First-principles data

Within r²SCAN, ScRhAu<sub>2</sub> [P4/mmm] (-3% axial strain in the [110] direction) is found to have an electronic DOS in a window of about ±0.2 eV centered on the Fermi energy of 0.117 states/eV per atom and a uniaxial stress (tension positive) of -5.811 GPa. Within r²SCAN+SOC, TiAuIn2 [P4/mmm] is found to have a cell volume per atom of 19 Å³/atom. B2 NiMn [Pm-3m] (ε = +1.6% along [110], all other strain components zero) was studied in r²SCAN-L, where its theoretical bandgap energy equals 0.0 eV. As measured, unstrained NiMn (L1_0, P4/mmm) has a band gap of 0 eV (a metal, no gap). Within GGA-PBEsol, LaIrSiO [P4/nmm] is found to have a frequency of the lowest Γ-point optical mode (negative values denote imaginary frequencies) of 98.30 1/cm. La<sub>2</sub>IrTe [R-3m] was studied in optB88-vdW, where its theoretical bandgap energy equals 0.0 eV. ScGe [Cmcm] (+1.6% biaxial strain in the (001) plane) was studied in r²SCAN, where its theoretical bandgap energy equals 0.0 eV. MgMn<sub>2</sub>NAs [Cmcm] was studied in GGA-PBEsol, where its cell volume per atom equals 12 Å³/atom. CdHgZn<sub>2</sub>S<sub>4</sub> [Amm2] was studied in r²SCAN, where its enthalpy of formation equals -0.7 eV/atom. yttrium nickel borocarbide (YNi<sub>2</sub>B<sub>2</sub>C) [I4/mmm] ((100) plane strained biaxially by +2.4%, remaining dimensions unchanged) was studied in LDA, where its theoretical bandgap energy equals 0.0 eV. Experimentally, unstrained YNi2B2C (I4/mmm) has a band gap of 0 eV (a metal, no gap). Zr<sub>3</sub>C<sub>2</sub> [P-3m1] ((11-20) plane strained biaxially by +1.5%) was studied in LDA, where its electronic DOS in a window of about ±0.2 eV centered on the Fermi energy equals 0.472 states/eV per atom, its strain energy E<sub>s</sub> equals 6.349 meV per atom and its mean in-plane normal stress in the tension-positive convention equals 4.623 GPa. In<sub>2</sub>Al<sub>3</sub>AsBi<sub>4</sub> [R3m] was studied in r²SCAN, where its electronic DOS in a window of about ±0.2 eV centered on the Fermi energy equals 0.048 states/eV per atom. Within HSE, Ti<sub>6</sub>CuRu<sub>2</sub>Zn<sub>3</sub> [Cmmm] is found to have a cell volume per atom of 15 Å³/atom. Within GGA-PBEsol, Si<sub>2</sub>S<sub>3</sub>O [C2] ((010) plane strained biaxially by +2%) is found to have a cell volume per atom of 21 Å³/atom. Within HSE, LiSc<sub>2</sub>TaO<sub>6</sub> [R3] is found to have a theoretical E<sub>g</sub> (direct) of 6.085 eV. Within GGA-PBEsol, Sr<sub>2</sub>IrGa [R3m] is found to have an electronic DOS in a window of about ±0.2 eV centered on the Fermi energy of 0.720 states/eV per atom, a Voigt–Reuss–Hill shear modulus of 9.01 GPa, a VRH Young's modulus of 24.44 GPa, a c<sub>11</sub> of 71.52 GPa, a c<sub>12</sub> of 46.22 GPa and a c<sub>13</sub> of 11.37 GPa. Within GGA-PBEsol, La<sub>2</sub>Ti<sub>2</sub>GeO<sub>9</sub> [C2/m] (remark: doubtful) is found to have a m<sub>e</sub>* of 2.23 m_e. Within PBEsol+D3, Rb<sub>2</sub>CdGeSe<sub>4</sub> [I-42m] is found to have a m<sub>e</sub>* of 0.60 m_e. Within LDA, Pt<sub>2</sub>InZn [Pmmm] (remark: doubtful) is found to have a ⟨v<sub>F</sub>⟩ of 8.909 10⁵ m/s. NbRuIrCo [Pmmm] was studied in GGA-PBEsol, where its cell volume per atom equals 14 Å³/atom. Within HSEsol, Pt5SiAs [P4/mmm] is found to have an electronic DOS in a window of about ±0.2 eV centered on the Fermi energy of 0.363 states/eV per atom. tungsten diphosphide (WP<sub>2</sub>) [C2/m] ((100) plane strained biaxially by -1.5%) was studied in PET-OMat-S (machine-learned potential), where its strain energy E<sub>s</sub> equals 6.734 meV per atom and its mean in-plane normal stress in the tension-positive convention equals -4.941 GPa. cadmium hafnate (CdHfO<sub>3</sub>) [R-3] ((10-10) plane strained biaxially by +2.4%) was studied in GGA-PBEsol, where its frequency of the lowest Γ-point optical mode (negative values denote imaginary frequencies) equals 92.47 1/cm. Within BLYP, Y<sub>2</sub>PbSnO<sub>6</sub> [R-3] is found to have an enthalpy of formation of -2.5 eV/atom. Within MS2, ordered CdSe<sub>0.25</sub>Te<sub>0.75</sub> [Amm2] (remark: doubtful: it includes the strain energy of another functional's geometry) is found to have an enthalpy of formation of -0.4 eV/atom. KRbRuS2Cl4 [I-4m2] was studied in GGA-PBEsol (remark: doubtful), where its mean clamped-ion dielectric constant equals 8.910 and its long-wavelength index of refraction (isotropic average) equals 2.985. Cd<sub>2</sub>MnTe<sub>3</sub> [P6<sub>3</sub>mc] was studied in GGA-PBEsol (remark: not the ground state), where its hole conductivity effective mass (directional harmonic mean) equals 0.181 m_e, its Voigt–Reuss–Hill shear modulus equals 12.66 GPa, its VRH Young's modulus equals 34.51 GPa, its c<sub>11</sub> equals 60.62 GPa, its c<sub>12</sub> equals 36.04 GPa and its c<sub>13</sub> equals 29.14 GPa. InLaAg<sub>2</sub> [Fm-3m] was studied in WC, where its electronic DOS in a window of about ±0.2 eV centered on the Fermi energy equals 0.402 states/eV per atom and its ⟨v<sub>F</sub>⟩ equals 6.175 10⁵ m/s. Within r²SCAN, Ca<sub>6</sub>ZrSe<sub>2</sub>S<sub>6</sub> [Fm-3m] is found to have an enthalpy of formation of -2.3 eV/atom. Within PET-MAD-S 1.6 (machine-learned potential), YAlN<sub>2</sub> [P2/m] is found to have a Voigt–Reuss–Hill shear modulus of 115.8 GPa, a VRH Young's modulus of 284.2 GPa, a ν<sub>VRH</sub> of 0.227, a longitudinal acoustic velocity (polycrystalline average) of 7.996 km/s, a S-wave velocity of the polycrystalline material of 4.750 km/s and a θ<sub>D</sub>^el of 691.0 K. Within r²SCAN, Ca<sub>4</sub>Zn [I4/m] (lattice parameters set to Sr<sub>4</sub>Zn values) is found to have a mean nearest-neighbour distance of 3.385 Å and a Ca-site bond length averaged over the 2 nearest neighbours of 3.385 Å. Within PET-MAD-S 1.6 (machine-learned potential), ordered Mg<sub>0.5</sub>Zn<sub>0.5</sub>O [P-6m2] (+0.8% axial strain in the [1-100] direction) is found to have a strain energy E<sub>s</sub> of 0.162 meV per atom and a uniaxial stress (tension positive) of 0.710 GPa. Within HSE, Ta2Ni2Sn [Cmmm] (on the lattice of Zr2Ni2Sn) (remark: without LO-TO splitting) is found to have a highest phonon wavenumber at q = 0 (without LO–TO splitting) of 239 1/cm.